1. monoclinic MgCu2SiS2Se2 in C2: PBEsol formation energy -0.63 eV/atom
2. VTi2Si3C6 in P3m1: HSE06 (remark: doubtful: it includes the strain energy of another functional's geometry) formation energy -0.09 eV/atom
3. monoclinic CrInTe4 in P2/m: MACE-MPA-0 (machine-learned potential) formation energy -0.21 eV/atom
4. monoclinic ScAg2SbS4 in P2/m: PBEsol formation energy -0.69 eV/atom
5. Ag4S3 in I41/amd: HSE06 (remark: doubtful: it includes the strain energy of another functional's geometry) formation energy 0.04 eV/atom
6. ZrGe2 in P6/mmm: PET-OMAD-S (machine-learned potential) formation energy -0.20 eV/atom
7. Sc4STe5 in C2/m: r²SCAN formation energy -1.48 eV/atom
8. hexagonal ScPdGa in P-62m: LDA (remark: doubtful: it includes the strain energy of another functional's geometry) formation energy -0.89 eV/atom
9. LaAuIn5 in P4/mmm: rev-vdW-DF2 (remark: doubtful: it includes the strain energy of another functional's geometry) formation energy -0.36 eV/atom
10. orthorhombic Ba2Al2O5 in Immm: PBEsol formation energy -2.70 eV/atom
11. C2H6Ca in P21/c: LDA (remark: doubtful: it includes the strain energy of another functional's geometry) formation energy -0.31 eV/atom
12. tetragonal Zn2SSe in I4_1/amd: MACE-MPA-0 (machine-learned potential) formation energy -0.46 eV/atom